PtCdPb intermetallic, (110) thin film, slab thickness of about 9 Å by PBEsol -> lattice constant a 4.603 Å, lattice constant b 6.509 Å, mean distance to the nearest neighbour 2.757 Å, height between the outermost atoms 7.166 Å